According to LDA, orthorhombic La-Sc-Nb compound La2ScNb [Pmm2, orthorhombic] has an enthalpy of formation of 0.36 eV atom⁻¹. At the PBE level, monoclinic InGa2Al3As6 (indium gallium aluminum arsenide) [Cm, monoclinic] (remark: doubtful: it includes the strain energy of another functional's geometry) shows an enthalpy of formation of -0.38 eV atom⁻¹. According to PET-OMat-S (machine-learned potential), tetragonal LaScAlN3 (lanthanum scandium aluminum nitride) [I4mm, tetragonal] has an enthalpy of formation of -1.21 eV atom⁻¹. At the PBE level, orthorhombic GeTi2O6 [C222, orthorhombic] shows an enthalpy of formation of -2.55 eV atom⁻¹. At the revPBE+D3(BJ) level, Ga2NP [P3m1] shows an enthalpy of formation of -0.16 eV atom⁻¹. According to MACE-MPA-0 (machine-learned potential), tetragonal Ca2RuTaO6 (calcium ruthenium tantalum oxide) [P4/mmm, tetragonal] has an enthalpy of formation of -2.50 eV atom⁻¹. At the PBEsol level, BiGaO3 [P63/mmc] shows an enthalpy of formation of -1.52 eV atom⁻¹. At the PBEsol level, RbAgO [P4/nmm] shows an enthalpy of formation of -0.23 eV atom⁻¹.